Simulation summary

As measured, NiCO3 (R-3c) has a = 4.598, c = 14.723 Å (calcite type, 299 K, X-ray diffraction).
Q: What does AM05 give for rhombohedral NiCO<sub>3</sub> (No. 167)?
A: The cell parameter a is 4.577 Å and the lattice parameter c is 14.603 Å.